HCHO* → CH2* + O* on Ru(0001) already carrying 2.0 × 10¹⁴ CH2CHCHCH2/cm², A = 1.02 nm² by rev-vdW-DF2 (remark: not checked against measurements) => reaction energy (each species adsorbed separately) -0.91 eV
reactant complex of the gas-phase oxidative addition Rh(C2H4)Cp + PH3 → RhH(C2H4)(PH2)Cp, singlet spin state by ωB97M-V//ωB97X-D3(BJ) (remark: not checked against measurements) => enthalpy at 298 K relative to the separated reactants -158.3 kJ/mol
H diffusion along the coincidence interface of Rh(111) with TiN(001), 16:11 lattice match, 4.3° rotation, strains of 2.4% and -0.8% in TiN by RPBE (remark: the same calculation in r2SCAN missed its lab check; an idealized interface) => segregation energy from its most stable site in bulk Rh (negative if bound) -0.23 eV
α-Al2O3(0001) hydroxylated to 15.3 bridging OH/nm², reaction O-H* + Al2Cl6 → O-Al2Cl5* + HCl (first ligand exchange), simulation cell of area 1.37 nm² by r²SCAN+rVV10 => H-Cl distance at the transition state (a bond that the reaction forms) 1.37 Å, Al-O distance at the transition state (a bond that the reaction forms) 1.81 Å, O-H distance at the transition state (a bond that the reaction breaks) 1.60 Å, Al-Cl distance at the transition state (a bond that the reaction breaks) 2.92 Å
silicon-I, substitutional Zn adjacent to an interstitial Ni atom, charge 0, spin 1, about C3v symmetry, nucleus: Zn with 4 Si at 2.26 to 2.52 Å and 1 Ni at 2.30 Å, part of the defect, 2.3 Å from the atom with the most spin by PBEsol on HSE06 geometries (remark: the ground state is unsure) => quadrupole coupling eQVzz/h of ⁶⁷Zn -44.5 MHz, net spin on the atom (in its Voronoi cell) 0.161 electrons
interfacial diffusion of Ru at the Rh(111)/TaN(0001) coincidence interface with Ta-terminated WC-type TaN, 16:13 lattice match, 13.9° rotation, strains of 1.5% and 1.5% in TaN by r2SCAN (remark: this method missed its lab check; an idealized interface) => energy of the substitutional Ru above the most stable state of Ru there 0.00 eV, energy of the pair of substitutional Ru and a vacancy on Rh sites above the most stable state of Ru there 1.33 eV
clean Si0.5Ge0.5(001)-2×1, band of the symmetric Si-H stretch of SiH2 bonded to two Si (one mode per cell) at the reacting site after the step Si2H6(g) → Si2H5* + H* (at the two atoms of one dimer (bare Si and bare Si)), 2.5 nm² cell by rev-vdW-DF2 (remark: the product may have lower forms) => mean length of the stretching bonds 1.501 Å
bare Co(0001), reaction TiCl4 → TiCl3* + Cl* (dissociative adsorption), 0.84 nm² cell by transition-state theory on rev-vdW-DF2//r²SCAN+rVV10 (remark: r2SCAN+rVV10 missed its lab check on barriers) => log10 of the rate constant of crossing the barrier in s⁻¹ (from the adsorbed state, 100 °C) 9.7, log10 of the rate constant of crossing the barrier in s⁻¹ (from the adsorbed state, 200 °C) 10.3, log10 of the rate constant of crossing the barrier in s⁻¹ (from the adsorbed state, 300 °C) 10.8, log10 of the rate constant of crossing the barrier in s⁻¹ (from the adsorbed state, 400 °C) 11.1
amorphous Si2N2O surface bearing 1.7 NH2 groups, 3.4 OH groups and 3.4 NH groups per square nanometer, etch step (*NH)2(*O)Si(OH) + HF(g) → (*NH)2SiF(OH) + *OH (HF breaking the Si-O back bond), attack on the 1.66 Å bond of the Si with pre-reaction bonds to O (1.62, 1.66 Å) and N (1.70, 1.73 Å), in a cell of 1.18 nm² by r²SCAN+rVV10 (remark: its edge-sharing tetrahedra may be unusually reactive; one patch of a glass that a learned potential made; one site of one small amorphous model; the product has a lower form; the surface is metastable, as it has a lower form) => change in the cell's outward dipole (with the products adsorbed, from the surface before the step) 0.03 e Å
gas-phase reaction NiCl2 + SiH4 → NiHCl + SiH3Cl by CCSD(T)//PBE0-D3(BJ) (remark: not checked against measurements; the saddle lies below the separated products; the program warned about an electronic state; oxidative addition wasn't searched) => activation enthalpy at 298 K (one step, from separated reactants) 65.2 kJ/mol
amorphous Al2O3 on amorphous InGa3Zn2O8, O atom (bonded to 3 Al at 1.75 to 1.96 Å; 2.3 Å from the defect's centre; 5.4 Å into the amorphous Al2O3 from the other interface) at an O vacancy (charge +2; 5.2 Å into the amorphous Al2O3 from the interface) in a stack by r²SCAN ΔSCF on HSE06 geometries (remark: atoms' shifts narrowly missed their lab check; one small model of the interface) => core-level O 1s binding-energy shift (relative to the same atom without the defect) 0.94 eV
amorphous In-Ga-Zn-O (In:Ga:Zn = 2:1:3), O atom (neighbours Zn at 1.83 Å (which has 4 O), Zn at 1.87 Å (4 O), In at 2.08 Å (5 O)), undefected host, quenched structure no. 7 by LAK ΔSCF on r²SCAN geometries (remark: not checked against measurements; a learned potential made the glass) => core-level O 1s binding-energy shift (relative to its element's mean in the defect-free film) -0.65 eV
amorphous In-Ga-Zn-O (In:Ga:Zn = 1:1:2), O atom (neighbours Zn at 1.88 Å (which has 3 O), Zn at 1.93 Å (5 O), Zn at 1.94 Å (4 O); 3.32 Å from the defect) at an O vacancy (charge 0; the missing O was bonded to 2 In and 2 Zn; nearest metals Zn at 1.7 Å, In at 2.0 Å, In at 2.1 Å, Zn at 2.4 Å and In at 3.2 Å), broadening of 1 eV, energy axis shifted so the ZnO peak matches experiment by r²SCAN with half a core hole (remark: such values missed their lab check; a learned potential made the glass) => onset of the O K-edge absorption (where the cross-section reaches 0.25 Mb) 531.61 eV, centroid of the O K-edge absorption (over 528 to 548 eV) 538.71 eV, peak energy of the O K-edge absorption (1st of 3 peaks) 535.0 eV, peak energy of the O K-edge absorption (2nd of 3 peaks) 537.3 eV, peak energy of the O K-edge absorption (3rd of 3 peaks) 542.5 eV
non-crystalline Ga2O3, O atom (of those within 4 Å) whose 1s level changes most at an O vacancy holding one H (charge -1; with two electrons trapped on metals) by HSE06 ΔSCF on r²SCAN geometries (remark: not checked against measurements; a learned potential made the glass; some sites aren't minima in HSE06; some sites include a lasting rearrangement of the glass) => scatter (1σ) of the core-level O 1s binding-energy shift (over 27 sites) 0.52 eV
α-quartz silica (P3_221), Ga-for-Si substitution adjacent to an interstitial Cu atom, charge +1, spin 1/2, about C1 symmetry, nucleus: O with 2 Si at 1.68 Å and 1 Cu at 1.93 Å, 1.93 Å from the atom with the most spin by HSE06 => isotropic ¹⁷O hyperfine coupling a -25.0 MHz, axial ¹⁷O hyperfine coupling b (A∥ = a + 2b) -6.88 MHz, quadrupole coupling eQVzz/h of ¹⁷O 5.16 MHz, field-gradient asymmetry η 0.62, net spin on the atom (in its Voronoi cell) 0.034 electrons, net s spin on the atom (in its PAW sphere) 0.003 electrons
wurtzite AlN (P63mc), Sc on Al's site next to Ti on Al's site, charge 0, spin 1/2, about Cs symmetry, nucleus: Al with 4 N at 1.85 to 1.90 Å, 3.19 Å from the atom with the most spin, mean of 2 alike by HSE06 (remark: the isotropic part lacks core polarization) => isotropic ²⁷Al hyperfine coupling a 3.17 MHz, axial ²⁷Al hyperfine coupling b (A∥ = a + 2b) 0.67 MHz